DFT results

Crystal & System & Functional & Remark & Result \\
\hline
free-standing Hf$_{0.5}$Zr$_{0.5}$O$_2$ slab (parent phase: polar orthorhombic Pca21, orientation: (010), cation layers: 6) & polar axis: c, ordering: alternate Hf and Zr planes, adsorbate loading per face: 2 HCl per 27 Å² & r²SCAN+rVV10 & the same calculation in HSE06 missed its lab check; sensitive to the arrangement of H; the k-mesh can miss a band edge & IP (bulk VBM, average of both sides) 8.73 eV \\
a free-standing (100) film of 6 cation layers cut from non-polar orthorhombic (Pbcn) ZrO2 & indexed on a 5.0 × 5.6 × 5.2 Å cell, at -1.5% biaxial strain, bare & one-shot HSE06 on r²SCAN+rVV10 orbitals and geometries & not checked against measurements; the Pbcn crystal isn't quite a minimum; the film left that phase as it relaxed, and what it became depends on the search; the k-mesh can miss a band edge & IP (average of both sides) 8.39 eV; E$_{vac}$ − E$_{CBM}$ averaged over both faces 3.29 eV; calculated band gap (counting any surface states) 5.10 eV \\
a free-standing (010) film of 2 cation layers cut from polar orthorhombic (Pca21) HfO2 & polar axis c, bare & one-shot HSE06 on r²SCAN+rVV10 orbitals and geometries & not checked against measurements; the k-mesh can miss a band edge & IP (average of both sides) 8.27 eV; E$_{vac}$ − E$_{CBM}$ averaged over both faces 3.11 eV; calculated band gap (counting any surface states) 5.17 eV \\